Calculated properties

Q: What does HSE06 on r2SCAN geometries give for an O atom (neighbours Ga at 1.86 Å (which has 4 O), Ga at 2.02 Å (6 O), Ga at 2.13 Å (5 O), Ga at 2.20 Å (4 O); 2.82 Å from the defect) at an O vacancy holding two H (charge 0; as two H on metals; the missing O was bonded to 1 In and 2 Ga; nearest metals Ga at 2.1 Å, Ga at 2.4 Å, In at 2.5 Å, Ga at 2.9 Å and Ga at 3.3 Å) in amorphous 1:4:1 indium-gallium-zinc oxide (remark: such values missed their lab check; a learned potential made the glass; the sign means little, as η is near 1)?
A: The C_Q(¹⁷O) is -3.54 MHz and the EFG asymmetry parameter η is 0.98.

Q: What does ωB97X-D3(BJ) give for gaseous MoCpCl (name: chloro(cyclopentadienyl)molybdenum)?
A: The net atomic charge of molybdenum in the Hirshfeld scheme is 0.44 e, the Hirshfeld (stockholder) charge of coordinated cyclopentadienyl is -0.15 e, the net atomic charge of chlorine in the Hirshfeld scheme is -0.28 e, the net Hirshfeld spin population at the Mo site is 1.74, the Hirshfeld spin population on the Cp ligand is 0.21 and the net Hirshfeld spin population at the Cl site is 0.05.

Q: What does rev-vdW-DF2 with spin-orbit coupling give for an antiparallel bilayer of HfS2 in AbC AcB stacking (at -2% biaxial strain, sites lettered from the bottom, anions in capitals) (remark: not checked against measurements)?
A: The calculated energy gap is 0.77 eV.

Task: estimate the r2SCAN + spin-orbit coupling + Boltzmann transport with a constant mean free path result for TlCu₂Se₂ (I4/mmm, #139) (r2SCAN structure) (remark: the same calculation in r2SCAN missed its lab check; so anisotropic that a polycrystal's value can lie far from the mean).
Answer: single-band carrier concentration at 295 K from the absolute value of the mean RH 2.31 ×10²² cm⁻³ and μH/λ at 295 K (mean free path λ in nm) 1.19 cm²/(V s)

Q: What does r2SCAN+rVV10 give for B_P in InP (remark: this charge state isn't settled)?
A: The Q_Bader(B), q = 0 is -0.74 e.

Q: What does rev-vdW-DF2 on r2SCAN+rVV10 geometries give for free-standing monolayer h-BN with a four-atom hole (one N and its three neighbours) whose 6 rim atoms are O-substituted, plus one adsorbed Fe atom (remark: the same calculation in r2SCAN+rVV10 missed its lab check)?
A: The binding energy at the global-minimum site with respect to the free atom, positive if bound is 0.45 eV, the transition-state energy for penetration relative to the free atom is 0.14 eV, the energy relative to an adatom on the pristine sheet at its deepest site is -0.16 eV and the saddle-point energy for permeation through the sheet, relative to an adatom on the pristine sheet is 0.44 eV.

Task: estimate the ωB97M-V//ωB97X-D3(BJ) result for the gas-phase dissociative ionization e⁻ + TiCp(OH) → Ti(OH)⁺ + Cp + 2 e⁻ (remark: not checked against measurements; unsure, as CCSD(T) disagrees).
Answer: thermochemical onset at 0 K 10.87 eV

Task: estimate the HSE result for Ru on Li's site in ferroelectric LiNbO3 (R3c) (remark: less sure for a partly filled d or f shell; the host's gap is unsure).
Answer: (5+/4+) transition level above the valence band 0.77 eV, (5+/4+) transition level below the conduction band 4.46 eV, (4+/3+) transition level above the valence band 2.03 eV, (4+/3+) transition level below the conduction band 3.20 eV, (3+/2+) triple donor level above the valence band 2.62 eV and (3+/2+) triple donor level below the conduction band 2.61 eV